Calculated properties

According to MACE-MPA-0 (machine-learned potential), BaSrTi2Te6 [No. 187] (remark: doubtful: the cell and its end members may not have kept one structure) has an E_mix (ref. BaTiTe3 and SrTiTe3, both P63/mmc) of 2.465 meV atom⁻¹.